DFT results

3R-MoS2 [R3m], +1.5% shear strain between [0001] and [11-20]
functional: GFN1-xTB (tight binding)
remark: doubtful: it relaxed to a cell whose proportions differ from the given one's by over 8%
lowest optical phonon at the zone centre (negative if imaginary): 239.6 cm⁻¹